Computed values

r²SCAN+SOC run on V2BiGdO8 [I-4m2] finished: MAE per unit volume = 0.15 MJ/m³, anisotropy energy E_ani = 0.16 meV per magnetic atom
DFT (r2SCAN) run on A-site-ordered Mn2PrBaO6 finished: Curie temperature excluding 4f moments = 343 K, mean-field ordering temperature excluding 4f moments = 411 K, θ_CW without 4f moments = 411 K, magnon bandwidth W = 101 meV, D_sw = 348 meV Å², A_exch = 8.2 pJ/m
r²SCAN+SOC run on CuNi2Ba [R3m] finished: Ba orbital moment for magnetization along the c axis = -0.001 μB, orbital moment per Ba atom (M ∥ a) = -0.003 μB
DFT (r2SCAN) run on GaAg6Ba12 [Im-3] finished: net magnetization = 0.02 μ_B/atom
DFT (r2SCAN) run on Al2NiSe4 [R-3m] finished: Curie-Weiss temperature θ_CW = -156 K
HSE06+SOC run on 2H-MoSe2 [P63/mmc] finished: intrinsic thermopower at 600 K with a scattering rate proportional to the density of states = 556 uV/K
DD-RSH-CAM run on Ba2Ti4O9F2 [C2/m], F vacancy (remark: further charges may be stable) finished: donor level (+/0) below E_c = 0.40 eV
r²SCAN+rVV10 run on PaAuBa2Te5 [Cmc21], 197Au nuclear gamma resonance (NGR) spectrum finished: Au Mössbauer ΔE_Q = 1.59 mm/s, principal component of the electric field gradient at the gold site = 14.1 ×10²¹ V/m², η of the EFG at Au = 0.59